Within hybrid DFT (HSE06), dizirconium silicide [I4/mcm] is found to have a computed band gap of 0.00 eV. Experimentally, it has a band gap of 0 eV (tetragonal, metallic, no gap).

CoFe7B4 [Amm2] was studied in DFT (r2SCAN), where its density of states within about 0.4 eV of the Fermi level equals 0.499 states/eV per atom, its spin polarisation near the Fermi level equals -41.52 % and its largest spin moment on one atom equals 2.483 μB.

Ti2Re2S7Te [Pm] was studied in HSE06+D3(BJ), where its density of states within about 0.4 eV of the Fermi level equals 0.203 states/eV per atom.

Pd6NiSn [P4/mmm] was studied in DFT (r2SCAN), where its formation energy equals -0.20 eV/atom.

CdPt4PdSb [P4/mmm] was studied in DFT (PBEsol), where its volume equals 17.0 Å³/atom.

Pd3Ir [P6_3/mmc] (in the unit cell of Pd3Co) was studied in DFT (LDA), where its density of states within about 0.2 eV of the Fermi level equals 1.753 states/eV per atom.

Within DFT (PBEsol), TeSe3O [P1] (under an applied pressure of 1 GPa) (remark: doubtful) is found to have a hole mass (harmonic mean over directions) of 0.624 m_e.

Within DFT (LDA), Al [Im-3m] (at 2.5 GPa) is found to have a density of states within about 0.2 eV of the Fermi level of 0.410 states/eV per atom and a mean Fermi velocity of 16.16 10⁵ m/s.